First-principles data

We ran r²SCAN on the (0001) surface of α-Si3N4 (P31c) and found that its γ_surf is 2.8 J/m2. When Si3N4 (phase not stated) is measured, the mean surface energy is 1.8 J/m² (clean powder).
We ran r²SCAN on Bi2(SO4)3 (R-3) and found that its ρ is 4.07 g/cm³, its energy relative to competing phases is 25 meV atom⁻¹ and its cohesive energy is 4.24 eV/atom. Experimentally, Bi2(SO4)3 (phase not stated) has a density of 5.08 g/cm³.
When a (10-11) slab of Ag4Ru4O13 (R-3m) is calculated with r²SCAN, the γ_surf is 1.0 J/m2.
We ran r2SCAN+rVV10 on NiHfF7 (P2_12_12_1) and found that its ρ is 5.73 g/cm³, its energy relative to competing phases is 62 meV atom⁻¹ and its cohesive energy is 5.09 eV/atom.
When a (001) slab of Ni12Ge3Se2 (I-4m2) (spin-restricted) is calculated with r2SCAN+rVV10, the work function is 4.3 eV.
When a (010) slab of GeSi17C18 (Cm) is calculated with r2SCAN+rVV10, the semilocal EA is 3.38 eV and the semilocal ionization energy is 6.02 eV.
We ran r²SCAN on LiTaAl2 (P4/mmm) and found that its shear modulus μ is 70 GPa and its elastic modulus is 169 GPa.
When AlS (P6_3/mmc) is calculated with r2SCAN+D4, the heat of formation is -1.0 eV/atom.
When Ca3Al2Ge3O12 garnet is calculated with HSE06, the calculated minimum direct energy gap is 5.68 eV. As measured, it has an optical gap of 6.0 eV (garnet, approximate, absorption edge near 210 nm, diffuse reflectance).
We ran r2SCAN+rVV10 on Fe(SCN)2 (C2/m) and found that its energy per unit area required to peel a layer from the bulk is 14.6 meV/Å^2.
We ran r²SCAN on SrTh2Zr6N9 (C2/m) and found that its heat of formation is -1.8 eV/atom.
We ran HSE06 on GdLuGaAlO6 (P2_1) and found that its calculated bandgap is 6.7 eV.
When the (321) surface of Th2HgTe (Fm-3m) is calculated with r2SCAN+rVV10, the work function is 3.5 eV.
We ran r²SCAN on a (11-22) slab of Zr3Ta6C8 (P-31m) (remark: on (11−22), N next to Zr, H to C and Zr) and found that its r2SCAN NH3(g) dissociative chemisorption barrier is 0.04 eV, its r²SCAN barrier height ΔE‡ for dissociating adsorbed NH3 is 1.12 eV and its r2SCAN saddle-point energy for NH3 dissociation is 0.04 eV.
We ran r²SCAN on Mn2InN (I4/mmm) and found that its magnetization M is 0.0 μB/atom.
We ran r2SCAN+rVV10 on Mg2ZnTe3 (Cc) and found that its ρ is 4.35 g/cm³, its energy relative to competing phases is 14 meV atom⁻¹ and its cohesive energy is 2.99 eV/atom.
When Gd7Cu15AuTaO32 (P1) is calculated with r2SCAN+U (remark: the magnetic order is undecided), the maximum local magnetic moment is 6.89 Bohr magnetons, the saturation magnetic polarisation Js is 0.84 T and the lowest energy among non-FM spin configurations, referenced to FM is 0.0 meV per magnetic atom.
We ran HSE06 on KNaTiO2(O2) (C2/c) and found that its mean atomic volume is 14 Å^3/atom.
When Ge2ON2 (Cmc21) is calculated with r2SCAN+rVV10, the shear modulus μ is 64 GPa and the elastic modulus is 152 GPa.
When Zr4Si2P5 (P-3m1) is calculated with a learned potential, on a structure that the potential relaxed and DFT didn't, the V_MLIP (MLIP-relaxed geometry, not DFT-relaxed) is 19.31 Å^3/atom, the energy of formation ΔEf from a machine-learned interatomic potential at the geometry optimized with that potential rather than DFT is -0.982 eV/atom and the machine-learned force field energy above the hull of competing phases (MLFF-optimised geometry, not optimised by DFT) is 161 meV atom⁻¹.
When scheelite CaWO4 is calculated with r²SCAN, the magnetization M is 0.0 μB/atom.
We ran HSE06 on SrCaPb2O6 (R3) and found that its calculated minimum direct energy gap is 2.96 eV.
When NiPdO3 (P2_1/c) is calculated with r²SCAN, the bulk modulus B is 218 GPa.
When LaSc7Au8Ge8 (P3m1) is calculated with r²SCAN, the mean atomic volume is 19 Å^3/atom.
We ran r²SCAN on LiRu9 (P-6m2) and found that its ρ is 11.19 g/cm³, its energy relative to competing phases is 61 meV atom⁻¹, its cohesive energy is 5.76 eV/atom and its total density of states (TDOS) at EF is 0.89 per eV per atom.
We ran r²SCAN on Na6VO4(O2)2 (P2_1/m) and found that its mean atomic volume is 14 Å^3/atom.
We ran r2SCAN+rVV10 on ilmenite-type ZnGeO3 (R-3) and found that its bulk modulus B is 203 GPa.
We ran r²SCAN on a (1-10) slab of Mg5Zn11O(OH)15F15 (P1) and found that its γ_surf is 0.6 J/m2.
When Be4ZrN4 (P2/c) is calculated with HSE06, the valence-band Nv*K* at the HSE06 level is 1.7, the hole mass mh along the lowest-mass direction with the HSE06 hybrid functional is 0.59 mₑ, the maximum effective mass of holes over all directions with the HSE06 hybrid functional is 3.82 mₑ, the smallest HSE06 direct gap between the top two valence bands near the band edge is 0.03 eV, the assured HSE06 complexity factor for holes is 1.7 and the assured valence-band density of states effective mass at the HSE06 level is 1.74 mₑ.
When a (10-11) slab of YCo4B (P6/mmm) is calculated with r²SCAN, the work function is 3.8 eV.
We ran r²SCAN on PaSiSe (Pnma) and found that its heat of formation is -1.0 eV/atom.
When Na2NiSnO4 (P2/c) (start: r²SCAN) is calculated with spin-polarised G0W0 from r2SCAN (with r2SCAN+U's spin-orbit coupling added), the Eg (r²SCAN+G₀W₀+SOC) is 3.50 eV, the exchange splitting of the conduction band edge from G0W0 on top of r2SCAN including spin-orbit coupling is 0.00 eV and the position of the lowest empty d state relative to the CBM from r²SCAN-based G₀W₀ with spin-orbit coupling is 1.57 eV.